{"compound": "a-In–Ga–Zn–O with cation ratio In:Ga:Zn = 3:2:1", "system": "O atom (bonded to 2 In and 1 Ga; to 3 In and 1 Ga without the defect; 2.89 Å from the defect) at interstitial H (charge +1; as a hydroxyl; nearest metals Ga at 2.4 Å, In at 2.5 Å, In at 2.8 Å, In at 2.9 Å and In at 3.0 Å)", "method": "LAK on r²SCAN geometries", "remark": "such values missed their lab check; a learned potential made the glass", "¹⁷O NMR quadrupolar coupling parameter C_Q [MHz]": 4.25}
{"compound": "clean (2×2)-reconstructed InP(111)A surface", "system": "reaction Zn(CH3)2(g) → ZnCH3* + CH3* (dissociative adsorption; ZnCH3 goes to the P atom and CH3 to the In atom) at two bonded surface atoms (bare In and bare P), 1.80 nm² cell", "method": "ωB97M-V//r²SCAN+rVV10", "remark": "not checked against measurements", "adsorption energy of the reactant before it reacts (negative values mean binding) [eV]": -0.55, "energy of reaction, from isolated reactants to product [eV]": -1.72}
{"compound": "(0001) plane of low quartz (α-SiO2) with a silanol number of 9.7 OH/nm² (all geminal)", "system": "ordered monolayer of the aminosilane C11H19NSi (O-H* + R-SiMe2(NMe2) → O-SiMe2R* + HNMe2, R = benzyl), 1.95 molecules per nm², 2 per cell", "method": "r²SCAN+rVV10 on rev-vdW-DF2 geometries", "remark": "this kind of calculation missed its lab check; such changes were mostly too negative", "ΔWF upon coating (vacuum-level offset, band bending not included) [eV]": -0.66}
{"compound": "cuprous iodide", "space_group": "#216", "system": "in tension along [111], other stresses relaxed", "method": "r2SCAN meta-GGA", "volume strain εV in tension at ε = 13.8% [%]": 7.7, "volume strain εV in tension at ε = 14.4% [%]": 8.5, "volume strain εV in tension at ε = 15% [%]": 17.1}